Computed values

Crystal	System	Method	Remark	Result
gas-phase reaction Ba(dmae)2 → Ba(dmae) + dmae	dmae: 2-dimethylaminoethoxo	ωB97M-V//PBE0-D3(BJ)	not checked against measurements	bond dissociation enthalpy at 298 K 438.2 kJ/mol; Gibbs energy of reaction at 298 K and 1 bar 375 kJ/mol; Gibbs energy of reaction at 500 K and 1 bar 329 kJ/mol; Gibbs energy of reaction at 700 K and 1 bar 284 kJ/mol
the gas-phase reaction Co(dmp)3 → Co(dmp)2 + dmp	dmp: 3-dimethylaminopropyl	ωB97M(2)//PBE0-D3(BJ)	not checked against measurements; far from the other functionals; a ground state's spin is unsure	bond dissociation enthalpy at 298 K 197.3 kJ/mol